First-principles data

trigonal LaBi₂Te₄I in P3m1 by r2SCAN with spin-orbit coupling → r2SCAN spin splitting at the valence band maximum 130 meV, r²SCAN linear spin-splitting constant α_VBM 1.76 eV Å, Rashba contribution to the spin texture at the valence band edge (r2SCAN) 100 %, single-axis spin fraction at the valence band edge in r²SCAN 50 %, r²SCAN-calculated overall uniaxial share of spin polarisation at the valence band edge 50 %